Computed values

In4GaB2P7 (Imm2), +1% biaxial strain in the (010) plane
functional: PET-MAD-S 1.6+D3(BJ) (machine-learned potential)
strain-induced change in total energy: 1.952 meV atom⁻¹
direction-averaged in-plane stress σ_ip (positive for tension): 1.516 GPa

36H-SiC (P3m1), +4.5% uniaxial strain along [0001], other dimensions held
functional: GGA-PBEsol
strain-induced change in total energy: 33.18 meV atom⁻¹
uniaxial normal stress (compression negative): 21.98 GPa

Ti2GaC MAX phase (P63/mmc), -1.2% uniaxial strain along [0001]
functional: PET-OMAD-S (machine-learned potential)
strain-induced change in total energy: 1.340 meV atom⁻¹
uniaxial normal stress (compression negative): -2.712 GPa

SrBiO3 (P21/c), +1.5% biaxial strain in the (010) plane
functional: PET-OMAD-S (machine-learned potential)
strain-induced change in total energy: 3.762 meV atom⁻¹
direction-averaged in-plane stress σ_ip (positive for tension): 2.590 GPa

Ti6ZnSn (P4/mmm), -1.5% biaxial strain in the (001) plane
functional: r²SCAN
strain-induced change in total energy: 4.393 meV atom⁻¹
direction-averaged in-plane stress σ_ip (positive for tension): -2.620 GPa

La6TiNbBi10 (P-31m), -0.5% biaxial strain in the (0001) plane
functional: PET-OMAD-S (machine-learned potential)
strain-induced change in total energy: 0.465 meV atom⁻¹
direction-averaged in-plane stress σ_ip (positive for tension): -0.527 GPa

CrV2Si6 (C222), biaxial ε_∥ = +3%, (100) plane
functional: PET-OMat-S (machine-learned potential)
strain-induced change in total energy: 27.55 meV atom⁻¹
direction-averaged in-plane stress σ_ip (positive for tension): 11.15 GPa

Sn6GeSi3 (R3m), biaxial ε_∥ = +3%, (0001) plane
functional: GGA-PBEsol
strain-induced change in total energy: 15.15 meV atom⁻¹
direction-averaged in-plane stress σ_ip (positive for tension): 2.848 GPa

CuAg5 (Cmmm), +3% biaxial strain in the (001) plane
functional: GGA-PBEsol
strain-induced change in total energy: 4.761 meV atom⁻¹
direction-averaged in-plane stress σ_ip (positive for tension): 1.459 GPa

indium bismuthide (P4/nmm), (100) plane strained biaxially by +4.5%, remaining dimensions unchanged
functional: MACE-MPA-0 (machine-learned potential)
strain-induced change in total energy: 15.75 meV atom⁻¹
direction-averaged in-plane stress σ_ip (positive for tension): 1.548 GPa

cubic CsPbCl3 (Pm-3m), +3% uniaxial strain along [110], other dimensions held
functional: PET-OMAD-S (machine-learned potential)
strain-induced change in total energy: 3.526 meV atom⁻¹
uniaxial normal stress (compression negative): 1.013 GPa

orthorhombic perovskite strontium molybdate(IV) (Imma), biaxial ε_∥ = -0.8%, (001) plane
functional: PET-OMAD-S (machine-learned potential)
strain-induced change in total energy: 1.200 meV atom⁻¹
direction-averaged in-plane stress σ_ip (positive for tension): -1.851 GPa